First-principles data

| Crystal | Symmetry | System | Theory | Result |
|---|---|---|---|---|
| Rb2KAu3As2 | R-3m | at 2 GPa | HSE06 | computed minimum direct energy gap 1.802 eV |
| H2 Rb2 Te1 | C2/c, #15 | biaxially strained by +0.8% in the (100) plane | mBEEF | elastic strain energy 0.157 meV atom⁻¹; average in-plane stress (tensile positive) 0.117 GPa |
| Fe2 Pd1 Pt1 | P4/mmm, #123 | (001) in-plane biaxial strain of +2.4%, no out-of-plane cell relaxation | TPSS | average DOS within approximately ±0.2 eV of the Fermi level 0.740 states/eV per atom; avg. Fermi velocity vF 4.057 10⁵ m/s; spin polarization ratio near the Fermi energy -61.50 %; largest on-site spin moment 3.072 μB |
| CsY2TlTe4 | P-6m2 | - | rVV10+SOC | computed bandgap 0.84 eV |
| Hg1 O4 W1 Zn1 | Cc, #9 | - | PBEsol | bulk elastic modulus 65 GPa |
| Ta1 Ti1 W2 | F-43m, #216 | - | LDA | average DOS within approximately ±0.2 eV of the Fermi level 1.117 states/eV per atom; avg. Fermi velocity vF 5.341 10⁵ m/s |
| Mn1 V4 W1 | I-4m2, #119 | - | AM05 | average DOS within approximately ±0.4 eV of the Fermi level 0.919 states/eV per atom; spin polarization ratio near the Fermi energy 38.46 %; largest on-site spin moment 2.472 μB |
| Pt3Al | Pm-3m | -1.5% uniaxial strain along [111] | r2SCAN+SOC | V/N 14.6 Å3/atom |
| Al1 Cu1 Te4 Zn2 | I-42m, #121 | - | r2SCAN | CBM effective mass 0.13 mₑ |
| Al1 As7 Ga3 In3 | R3m, #160 | - | HSE06 | computed bandgap 0.66 eV |
| palladium monosilicide | P4/nmm, #129 | - | PET-OMat-S (machine-learned potential) | lowest optical-branch frequency at the BZ center (negative for an imaginary mode) 124.1 cm^-1 |
| InAl5P3N3 | P3m1 | - | PET-MAD-S 1.6 (machine-learned potential) | lowest optical-branch frequency at the BZ center (negative for an imaginary mode) 52.44 cm^-1 |